Calculated properties

Within MS-B86bl, Cs4Cu4Te3Se (Cm) (remark: doubtful: it includes the strain energy of another functional's geometry) is found to have an alloy formation enthalpy from the Cmcm parent compounds CsCuSe and CsCuTe of 3.132 meV/atom.
Cs4Cu4TeSe3 (Cm) was studied in MS-B86bl (remark: doubtful: it includes the strain energy of another functional's geometry), where its alloy formation enthalpy from the Cmcm parent compounds CsCuSe and CsCuTe equals 3.943 meV/atom.